crystal	case	functional	remark	quadrupole coupling C_Q of ⁷¹Ga [MHz]	field-gradient asymmetry η
InGaZnO₄ quenched into the amorphous state at 270 K ps⁻¹	Ga atom (bonded to 5 O; 3.43 Å from the defect) at interstitial H (charge -1; as H on metal; nearest metals Ga at 1.7 Å, In at 2.3 Å, Ga at 2.5 Å, Ga at 2.6 Å and Zn at 3.1 Å)	r2SCAN	such values missed their lab check; a learned potential made the glass; usually not the lowest form at this charge	22.6	0.80